When Mg3HgTeSe3 (Ima2) is calculated with SCAN (remark: doubtful: it includes the strain energy of another functional's geometry), the formation energy from the elements is -1.02 eV per atom.
When WNi4Pd2Zn (P-4m2) is calculated with r²SCAN, the V/N is 12.5 A^3/atom.
We ran rev-vdW-DF2 on CaMgPF (P4/nmm) and found that its C33 is 87.19 GPa, its C44 is 21.91 GPa, its Poisson's ratio (Hill) is 0.279, its longitudinal sound speed in the polycrystalline material is 6.105 km/s, its polycrystalline shear wave velocity is 3.382 km/s and its Debye characteristic temperature from elastic data is 429.5 K.
When ordered MgSe0.125Te0.875 (R3m) is calculated with PBEsol+D3 (remark: doubtful: it includes the strain energy of another functional's geometry), the formation energy from the elements is -0.84 eV per atom.
When Ba2PbMoO6 (I4/m) is calculated with GGA-PBEsol, the formation energy from the elements is -2.34 eV per atom.
When ScIn2SiS2 (C2/c) (under 2 GPa) is calculated with r²SCAN, the lattice parameter a is 6.654 Å, the cell parameter along the b axis is 12.72 Å, the lattice constant c is 6.473 Å, the crystallographic density D_x is 4.764 g/cm³, the avg. NN distance r_NN is 2.644 Å and the distance from indium to the closest atom in its first coordination shell is 2.701 Å.
We ran r²SCAN on MoZrNbN2 (R3m) and found that its crystallographic density D_x is 8.122 g/cm³, its avg. NN distance r_NN is 2.177 Å, its lattice parameter a is 3.110 Å, its lattice constant c is 22.56 Å and its ⟨d⟩ from the Mo site to its 3 NNs is 2.121 Å.
When TaV2Si6 (C222) is calculated with PET-MAD-S 1.6 (machine-learned potential), the V/N is 13.1 A^3/atom.
We ran GGA-PBEsol on ScGaBr6 (Fm-3m) and found that its calculated min. direct gap is 0.497 eV.
When Ca2IrBiO6 (R-3) is calculated with HSE (remark: doubtful: the run may have ended in a false, metastable or unconverged electronic or spin state), the calculated min. direct gap is 0.866 eV, the G_VRH is 56.52 GPa and the Hill-averaged Young's modulus is 148.5 GPa.
We ran r²SCAN on Cu3AuS2 (R32) (uniaxial strain ∥ [0001]: +1.5%) and found that its strain averaged over the two transverse directions is -0.295 %.
We ran r2SCAN+SOC on Ag7Al (P-1) (remark: doubtful: it includes the strain energy of another functional's geometry) and found that its formation energy from the elements is -0.02 eV per atom.